Calculated properties

Within GGA-PBE, the (11-20) surface of ZnAl (space group R-3m) (4.3 Å film) is found to have a mean NN distance of 2.772 Å, a slab thickness between the outermost nuclei of 2.927 Å and a minimum distance between any two atoms of 2.772 Å.
Within RPBE, the (11-20) surface of La2AgCuSi2 (space group P-6m2) (6.4 Å film) is found to have a calculated band-gap energy of 0.00 eV.